Calculated properties

r2SCAN+rVV10 predicts that the ScBiS2(1 1 1) surface (space group C2/c) has a surface energy σ of 0.56 J/m2.
DFT-r2SCAN predicts that the (10-1) surface of Cu2CdSnSeS3 (space group Cm) (remark: may be polar) has a surface energy σ of 0.48 J/m2.
r2SCAN+rVV10 gives the BiIn2Se(1 0 1) surface (space group I41/amd) (remark: perhaps lowered by a distortion) a surface energy σ of 0.52 J/m2.
DFT-r2SCAN predicts that the (001) surface of CsRu2As2 (space group I4/mmm) has a surface energy σ of 0.34 J/m2.